- HfNb5C3N3 (space group P3m1): MACE-MPA-0 (machine-learned potential) lowest ω_opt(Γ) (< 0 if imaginary) 77.03 cm^-1
- hexagonal Ti4GaC2S (space group P-6m2): r²SCAN e-ph resistivity at 300 K (I ∥ ab) 16.18 μΩ cm, c-axis resistivity due to electron-phonon scattering at 300 K 34.36 μΩ cm, e-ph coupling constant 0.181, electron mean free path at 300 K 12.31 nm
- monoclinic Ca3La3As2PS3 (space group Cm): PBEsol v_L (polycrystal) 5.048 km/s, transverse acoustic velocity v_T in polycrystalline form 2.938 km/s, Θ_D (elastic) 329.4 K
- cubic Ti3Bi (space group Pm-3n): PET-OMAD-S (machine-learned potential) lowest ω_opt(Γ) (< 0 if imaginary) 70.33 cm^-1